Within r2SCAN+rVV10, Cu2CdSnTe2Se2 (Fmm2) (at 300 K) is found to have a lattice thermal conductivity within one 100 nm grain (a) of 2.4 W/(m K), a lattice thermal conductivity within one 100 nm grain (b) of 2.2 W/(m K) and a lattice thermal conductivity within one 100 nm grain (c) of 1.5 W/(m K).
Within r²SCAN, MgInGaS4 (I-4) (at 300 K) is found to have a lattice thermal conductivity within one 100 nm grain (a) of 4.0 W/(m K), a lattice thermal conductivity within one 100 nm grain (b) of 4.0 W/(m K) and a lattice thermal conductivity within one 100 nm grain (c) of 4.4 W/(m K).
Within r2SCAN+rVV10, orthorhombic Ca2GaSbSe5 (Cmc21, orthorhombic) (at T = 300 K) is found to have a lattice thermal conductivity within one 100 nm grain (a) of 1.4 W/(m K), a lattice thermal conductivity within one 100 nm grain (b) of 0.54 W/(m K) and a lattice thermal conductivity within one 100 nm grain (c) of 0.65 W/(m K).
Within r²SCAN, alpha-zirconium oxyphosphate (C2/m, monoclinic) (at T = 600 K) is found to have a lattice thermal conductivity within one 100 nm grain (a) of 1.9 W/(m K), a lattice thermal conductivity within one 100 nm grain (b) of 3.0 W/(m K) and a lattice thermal conductivity within one 100 nm grain (c) of 1.4 W/(m K).
Within r²SCAN, NaMnSb (P4/nmm) (at 300 K) is found to have a lattice thermal conductivity within one 100 nm grain (a) of 2.8 W/(m K), a lattice thermal conductivity within one 100 nm grain (b) of 2.8 W/(m K) and a lattice thermal conductivity within one 100 nm grain (c) of 1.1 W/(m K).
Within r²SCAN, tetragonal Zn5TeSe4 (I-4m2, tetragonal) (at T = 300 K) is found to have a lattice thermal conductivity within one 100 nm grain (a) of 6.4 W/(m K), a lattice thermal conductivity within one 100 nm grain (b) of 6.4 W/(m K) and a lattice thermal conductivity within one 100 nm grain (c) of 3.6 W/(m K).
Within r²SCAN, monoclinic Sr2CaTeO6 (P21/c, monoclinic) (at T = 600 K) is found to have a lattice thermal conductivity within one 100 nm grain (a) of 1.3 W/(m K), a lattice thermal conductivity within one 100 nm grain (b) of 1.2 W/(m K) and a lattice thermal conductivity within one 100 nm grain (c) of 1.4 W/(m K).
Within r2SCAN+rVV10, tetragonal Sr3CaS4 (P4/mmm, tetragonal) (at T = 300 K) is found to have a lattice thermal conductivity within one 100 nm grain (a) of 6.0 W/(m K), a lattice thermal conductivity within one 100 nm grain (b) of 6.0 W/(m K) and a lattice thermal conductivity within one 100 nm grain (c) of 3.7 W/(m K).
Within r²SCAN, trigonal TlAgZnF6 (P-31c, trigonal) (at T = 300 K) is found to have a lattice thermal conductivity within one 100 nm grain (a) of 0.96 W/(m K), a lattice thermal conductivity within one 100 nm grain (b) of 0.96 W/(m K) and a lattice thermal conductivity within one 100 nm grain (c) of 0.68 W/(m K).
Within r2SCAN+U, trigonal LiMnVF6 (P321, trigonal) (at T = 300 K) is found to have a lattice thermal conductivity within one 100 nm grain (a) of 2.5 W/(m K), a lattice thermal conductivity within one 100 nm grain (b) of 2.5 W/(m K) and a lattice thermal conductivity within one 100 nm grain (c) of 3.1 W/(m K).
Within r2SCAN+U, orthorhombic CrVO4 (Cmcm) (at 300 K) is found to have a lattice thermal conductivity within one 100 nm grain (a) of 15 W/(m K), a lattice thermal conductivity within one 100 nm grain (b) of 14 W/(m K) and a lattice thermal conductivity within one 100 nm grain (c) of 16 W/(m K).
BiScO3 (C2/c) (at 300 K) was studied in r²SCAN, where its lattice thermal conductivity within one 100 nm grain (a) equals 2.1 W/(m K), its lattice thermal conductivity within one 100 nm grain (b) equals 1.9 W/(m K) and its lattice thermal conductivity within one 100 nm grain (c) equals 1.8 W/(m K).